r²SCAN ΔSCF on r²SCAN+rVV10 geometries predicts that a surface As atom (bonded to 3 Ga, and to Ti of the adsorbate; 0.2 Å below the adsorbate-free surface's top heavy atom) beside intact adsorbed Ti(NMe2)4 on bare GaAs(110) (coverage 0.74 per nm²) (remark: its lab check passed, but had no case like this) has an As 3d5/2 relative binding energy (substrate line set to zero) of -0.48 eV, an initial-state term of ΔEB(As 3d5/2) relative to the substrate line of -0.60 eV and an As 3d5/2 XPS shift due to final-state effects, measured from the substrate's own peak of 0.12 eV.